Simulation summary

a Si vacancy near the interface of SiO2 on relaxed Si0.5Ge0.5(001), 1.8 Å into the Si0.5Ge0.5 from interface 2, at a site bonded to 1 Ge + 1 O + 2 Si by r2SCAN (remark: one site in one model; shallow levels aren't counted) => thermodynamically stable charge state for E$_{F}$ at the Si$_{0.5}$Ge$_{0.5}$ valence band maximum 0.00 e, lowest-energy charge state with the Fermi level at the Si$_{0.5}$Ge$_{0.5}$ CBM -2 e